HSE predicts that MnFe2Ni3(100) surface [P4/nmm, tetragonal] (slab thickness = 3.5 Å) (remark: doubtful) has a spin polarization P close to the Fermi level of 16.73 %.

GGA-PBEsol predicts that CaGeO3(001) surface [C2/c, monoclinic] (slab thickness = 8.0 Å) has a γ_surf of 0.98 J/m².

HISS gives Mo3Ru2Ni(11-20) surface [P-6m2, hexagonal] (slab thickness = 4.1 Å) an electron work function of 3.97 eV.

EAM (force field) gives the (110) surface of Zr3Fe2Cu [P4/mmm] (8.8 Å film) a γ_surf of 2.25 J/m².

r²SCAN gives Ta2NbHfO8 [Pmmm, orthorhombic] an average nearest-neighbor distance around Ta (CN = 6) of 2.045 Å.

LDA gives the neutral Bi_Sn defect in Ba3Sn2BiO9 [P-3m1, trigonal] (30 atoms per supercell) a N(E) within ~0.4 eV of E_F of 0.087 states/eV per atom.

HSE gives Y3GaN [R-3m] a N(E) within ~0.4 eV of E_F of 0.328 states/eV per atom.

PET-OMAD-S (machine-learned potential) predicts that Pt3Cu [P4/mmm, tetragonal] has an E_form of -0.07 eV per atom.

r²SCAN predicts that the neutral V_Ru defect in Ti3RuCu2 [P4/mmm, tetragonal] (24-atom cell, chemical potentials of the pure elements) has a formation energy E_f of 2.95 eV.

r2SCAN+D3(BJ)-ATM+SOC predicts that HfTi2N2 [Immm, orthorhombic] (remark: doubtful: it includes the strain energy of another functional's geometry) has an E_form of -1.72 eV per atom.

vdW-DF3-opt1 predicts that Ti4SiC2As(11-20) surface [P-6m2, hexagonal] (slab thickness = 6.2 Å) (remark: doubtful: it includes the strain energy of another functional's geometry) has a γ_surf of 2.45 J/m².

GGA-PBEsol gives CuSnBiTe3 [P21/m] an atomic volume of 29.4 Å³ per atom.